Simulation summary

Q: What does GGA-PBEsol give for Th<sub>2</sub>CN [R-3m]?
A: The electrical resistivity anisotropy ratio (max/min) is 1.22, the phonon-limited resistivity along the most conductive direction at 300 K is 24.76 μΩ cm, the resistivity of a square wire of width 8 nm at 300 K is 43.0 μΩ cm, the Drude scattering time τ at 300 K is 7.8 fs, the ħω_p (PBEsol) is 4.71 eV and the Ziman resistivity ρ<sub>e</sub>-ph at T = 77 K is 2.54 μΩ cm.

Q: What does GGA-PBEsol give for SnLa<sub>3</sub>N [Pm-3m]?
A: The electrical resistivity anisotropy ratio (max/min) is 1.00, the phonon-limited resistivity along the most conductive direction at 300 K is 39.81 μΩ cm, the resistivity of a square wire of width 8 nm at 300 K is 52.0 μΩ cm, the Drude scattering time τ at 300 K is 7.3 fs, the ħω_p (PBEsol) is 4.11 eV and the Ziman resistivity ρ<sub>e</sub>-ph at T = 77 K is 7.56 μΩ cm.

Q: What does GGA-PBEsol give for titanium tin carbide MAX phase?
A: The electrical resistivity anisotropy ratio (max/min) is 2.28, the phonon-limited resistivity along the most conductive direction at 300 K is 10.78 μΩ cm, the resistivity of a square wire of width 8 nm at 300 K is 20.7 μΩ cm, the Drude scattering time τ at 300 K is 18.1 fs, the ħω_p (PBEsol) is 4.52 eV and the Ziman resistivity ρ<sub>e</sub>-ph at T = 77 K is 1.30 μΩ cm.

Q: What does GGA-PBEsol give for WRh3 [P63/mmc]?
A: The electrical resistivity anisotropy ratio (max/min) is 1.21, the phonon-limited resistivity along the most conductive direction at 300 K is 16.79 μΩ cm, the resistivity of a square wire of width 8 nm at 300 K is 22.7 μΩ cm, the Drude scattering time τ at 300 K is 12.4 fs, the ħω_p (PBEsol) is 4.56 eV and the Ziman resistivity ρ<sub>e</sub>-ph at T = 77 K is 2.30 μΩ cm.